{"compound": "elemental tantalum (Ta)", "space_group": "Im-3m", "system": "S on Ta's site at the 1/2⟨111⟩ 71° mixed dislocation, 1/2⟨111⟩(110) slip system, dislocation line along ⟨111⟩, one defect every 8.5 Å along the dislocation", "method": "DFT-PBEsol", "nearest-neighbor distance of S at the dislocation core [Å]": 2.44, "Löwdin Q(S), core site [e]": 0.09, "distance r from the core center, most stable site [Å]": 0.9, "excess Voronoi volume of the lowest-energy site, evaluated in the undecorated dislocation core [%]": -4.4}